| formula | symmetry | system | theory | mean nearest-neighbor separation [angstrom] | vertical distance between the film's topmost and bottommost nuclei [angstrom] | smallest interatomic separation [angstrom] |
|---|---|---|---|---|---|---|
| La5AgZn4(110) | P4/mmm, #123 | 7.9 Å thick | r2SCAN | 3.160 | 5.280 | 3.117 |
| Sr3In2P4 | Pnnm | (001) surface, 8.6 Å film | HSE06 | 2.692 | 6.815 | 2.500 |